Calculated properties

## trigonal Ga4 Se3 Te1 [No. 156], neutral Se vacancy (site 3 of 3), 32-site supercell
r²SCAN+D3(BJ) results
calculated widest gap near the Fermi level: 0.347 eV
calculated gap between filled and empty levels: 0.347 eV

## (001) cubic ZrOS surface, slab thickness = 5.7 Å
PBEsol results
surface energy: 1.3 J/m²

## (110) tetragonal Co1 Fe2 Ni1 surface [No. 123], slab thickness = 3.6 Å
EAM (force field) results
surface energy: 1.8 J/m²

## (111) L12 LaPd3 surface, slab thickness = 9.6 Å
rev-vdW-DF2 results
density of states within about 0.2 eV of the Fermi level: 0.358 states/eV per atom

## (11-20) trigonal Cd2 Mg1 Se1 Te2 surface [No. 156], slab thickness = 9.1 Å
LDA results
remark: doubtful: it includes the strain energy of another functional's geometry
surface energy: 0.4 J/m²

## triclinic Al4 Ga4 Ge3 O20 Si1 [No. 1]
r2SCAN results
energy of formation: -2.5 eV per atom

## SnGe [F-43m]
PBE results
remark: doubtful
density of states within about 0.2 eV of the Fermi level: 0.051 states/eV per atom

## rhombohedral C1 In2 S1 [No. 160], neutral O in an interstitial position, 28-atom supercell, elemental reference states
WC results
remark: doubtful: it includes the strain energy of another functional's geometry
defect formation energy: -0.4 eV

## trigonal Hf1 Se1 Te1 [No. 156], atomically thin sheet, number of layers: 4
PBE+D3(BJ) results
density of states within about 0.2 eV of the Fermi level: 0.214 states/eV per atom

## monoclinic N3 Sc2 Y1 [No. 12], Ti at the Sc position (site 1 of 3), 1/8 substitution
r2SCAN results
remark: doubtful: it includes the strain energy of another functional's geometry
substitution energy: 0.6 eV

## (101) tetragonal Pb2 Pd1 surface [No. 140], slab thickness = 8.9 Å
PBEsol results
surface energy: 0.7 J/m²

## tetragonal Ge2 N4 Si1 [No. 122], neutral Si vacancy, 28-site supercell
rSCAN results
calculated widest gap near the Fermi level: 1.399 eV
calculated gap between filled and empty levels: 0.746 eV

## rhombohedral Pb1 Se2 Sn1 Te1 [No. 160], Sb at the Te position, 1/7 substitution
r²SCAN+rVV10 results
density of states within about 0.4 eV of the Fermi level: 0.381 states/eV per atom

## monoclinic Ga1 N5 Sc4 [No. 12]
PBEsol results
shortest distance between two atoms: 2.174 Å

## (100) monoclinic Co1 Fe4 surface [No. 12], slab thickness = 17.1 Å
PBEsol results
calculated band gap: 0.0 eV

## monoclinic Cd6 S1 Se1 Te4 [No. 8]
r2SCAN results
calculated band gap: 0.8 eV